Crystal  Space group  System  Functional  Formation energy [eV]
Ti₃CAsN  P3̄m1  neutral vacancy on the titanium sublattice (next to 3 C), 48-atom cell, from the pure elements  MACE-MPA-0 (machine-learned potential)  4.66